crystal, space group, theory, DD-r2SCANH minimum direct gap minus fundamental gap [eV]
Si3As4, I-42m, DD-r²SCANH with spin-orbit coupling, 0.47
ZnAlSbTe, Pmn21, DD-r²SCANH with spin-orbit coupling, 0.04
AgAlTeSe, "Cc, monoclinic", DD-r²SCANH with spin-orbit coupling, 0.00
Bi3ScO6, R-3, DD-r²SCANH with spin-orbit coupling, 0.12
stannite Cu2ZnSiTe4, "I-42m, tetragonal", DD-r²SCANH with spin-orbit coupling, 0.05
CaTe3O8, C2/c, DD-r²SCANH with spin-orbit coupling, 0.07
Cu2HfSe3, "C2/m, monoclinic", DD-r²SCANH with spin-orbit coupling, 0.19
Sr2Zr3O8, "C2/m, monoclinic", DD-r²SCANH with spin-orbit coupling, 0.18
Ga7Te10, "R32, rhombohedral", DD-r²SCANH with spin-orbit coupling, 0.06
Ag2CdSiTe4, "I-42m, tetragonal", DD-r²SCANH with spin-orbit coupling, 0.00
AuScO2, "P63/mmc, hexagonal", DD-r²SCANH with spin-orbit coupling, 0.00
LuYO3, Pnma, DD-r²SCANH with spin-orbit coupling, 0.00
Sr2La2O5, "Cmcm, orthorhombic", DD-r²SCANH with spin-orbit coupling, 0.09
ZrSeS, "P21/m, monoclinic", DD-r²SCANH with spin-orbit coupling, 0.22
Rb2AgNbSe4, Fddd, DD-r²SCANH with spin-orbit coupling, 0.03
Ba2GaHP4O14, "P-1, triclinic", DD-r²SCANH with spin-orbit coupling, 0.22
SrLa2Sc2O7, "I4/mmm, tetragonal", DD-r²SCANH with spin-orbit coupling, 0.07
K3BiAs6Se12, "P-3, trigonal", DD-r²SCANH with spin-orbit coupling, 0.00
ZnAlAsSe, "R3m, rhombohedral", DD-r²SCANH with spin-orbit coupling, 0.00
YCuW2O8, "P2/c, monoclinic", DD-r²SCANH with spin-orbit coupling, 0.16
scheelite SrWO4, -, DD-r²SCANH with spin-orbit coupling, 0.00
Sc3GaO6, Ia-3, DD-r²SCANH with spin-orbit coupling, 0.00
InSiS3, "R-3, rhombohedral", DD-r²SCANH with spin-orbit coupling, 0.61
LiInW2O8, "C2/c, monoclinic", DD-r²SCANH with spin-orbit coupling, 0.12